Crystal & Space group & System & Theory & Remark & Result \\
\hline
Si$_{19}$C$_4$ & P$\bar{4}$3n & temperature: 300 & derived from AMSET without the carriers' screening of phonons (r2SCAN's bands fitted to HSE06's, with spin-orbit coupling), and from the phonons' Boltzmann equation (r2SCAN) & - & peak p-type ZT at 900 K with the lattice thermal conductivity scaled from 300 K 0.17 \\
WMo3As8Te8 & P3m1 & (10-13) surface & r2SCAN+rVV10 & may be polar & surface energy σ 0.59 J/m² \\
NaHoS$_2$ & R$\bar{3}$m & carriers: electrons & a thermal average over PBEsol's bands (fitted to HSE06's) & - & electron conductivity mass m*$_c$ from the HSE06 band structure 0.516 m_e \\
BeGeP2 & Pmc21 & - & HSE06 with spin-orbit coupling where it matters, at 300 K & - & hole density-of-states effective mass (HSE06) 0.47 m_e \\
ordered Na$_{0.5}$Li$_{0.5}$GaTe$_2$ & I$\bar{4}$ & - & r2SCAN+rVV10 & - & shear modulus G 9 GPa; Young's modulus (Y) 24 GPa \\
LuMg$_2$S$_3$ & P$\bar{3}$m1 & - & r2SCAN+rVV10 & - & transparency bandwidth above the lowest plasmon energy 0.00 eV; spectral width of the hyperbolic region 0.88 eV; CIE 1976 a,b chroma 21; CIE 1976 lightness (L*) 43; colour coordinate a* 20; CIELAB yellow-blue coordinate b* -6 \\
Li$_2$PtSi & F$\bar{4}$3m & - & r2SCAN & - & theoretical energy gap 0.00 eV \\
TaP (tantalum monophosphide) & P$\bar{6}$m2 & - & r2SCAN & - & formation energy -1.02 eV/atom \\
AgBS$_2$ & I$\bar{4}$2d & - & r2SCAN & - & V/N 16.1 Å³/atom \\
KCdP$_3$(111) surface & P2$_1$2$_1$2$_1$ & - & r2SCAN & may be polar & surface energy σ 0.43 J/m² \\
Ni$_3$In$_2$Se$_2$ shandite & - & spin-orbit: if heavy & phonons alone in r2SCAN, at 300 K & - & phonon-limited electrical resistivity at room temperature 36.76 μΩ·cm; electron MFP at room temperature (r²SCAN, incl. SOC correction if any) 5.7 nm \\
DyCu4In3O8 & R-3m & - & r2SCAN+U & - & formation energy -1.72 eV/atom \\